bronze-phase titanium dioxide by HSEsol -> computed bandgap energy 4.3 eV; vs lab value: band gap 3.0 eV (TiO2 (B), n-type)
silica in Pna21, no. 33, (010)-oriented surface, 14.3 Å film by HSE06@PBE -> computed bandgap energy 5.6 eV; vs lab value: bulk SiO2 (amorphous): band gap 8.8 eV (photoconductivity threshold taken as the gap)
4H-gold in P63/mmc, no. 194, (0001)-oriented surface, 12.0 Å film by PBEsol+SOC -> computed bandgap energy 0.0 eV; vs lab value: bulk Au (phase not stated): band gap 0 eV (a metal, no gap)
3C-silicon carbide in F-43m, no. 216, (110)-oriented surface, 7.7 Å film, hydrogen-capped by revPBE -> computed bandgap energy 2.2 eV; vs lab value: bulk SiC (β (cubic, 3C), F-43m): band gap 2.3 eV
fluorite-type strontium fluoride by PBE0 -> computed bandgap energy 9.9 eV
ordered Hf0.5Ti0.5GeSi in F222, no. 22, (110)-oriented surface, 10.7 Å film by PBEsol -> computed bandgap energy 0.0 eV
InGaS2 in P63mc by HSE06@PBE -> computed bandgap energy 1.8 eV
cadmium telluride, (110)-oriented surface, 7.0 Å film by HSE06 -> computed bandgap energy 2.2 eV; vs lab value: bulk CdTe (F-43m): band gap 1.56 eV (bulk)
ordered Sn0.5Si0.5 in Pmma, no. 51, (100)-oriented surface, 4.2 Å film, hydrogen-capped by LDA -> computed bandgap energy 1.7 eV
wurtzite magnesium telluride by PBE0@PBE -> computed bandgap energy 3.9 eV; vs lab value: band gap 3.49 eV (β, wurtzite, direct)
Fe-Pt-Ni compound FePtNi2 in Pmmm, no. 47, (110)-oriented surface, 6.3 Å film by r2SCAN -> computed bandgap energy 0.0 eV
ordered W0.5Mo0.5Si2, thin film exposing the (100) face, about 8 Å thick ({001} on the underlying tetragonal axes), with As for the outermost Si by LDA+SOC -> computed bandgap energy 0.0 eV